First-principles data

HISS gives interstitial H near the a-ZrO2/a-Al2O3 interface (1.4 Å into the amorphous Al2O3 from interface 2, bonded to 1 O at charge +1, bonded to 1 Zr at charge -1) (remark: one site in one model; shallow levels aren't counted; includes a wider rearrangement of the stack; its depth differs with its charge) a stable charge with the Fermi level at the VBM of amorphous ZrO2 of 1 e and a stable charge with the Fermi level at the CBM of amorphous ZrO2 of -1 e.